Within DFT-PBEsol, a (100)-oriented surface of LaPtGa2Al in Imm2 (thickness t = 4.3 Å) is found to have a γ_surf of 1.39 J/m2.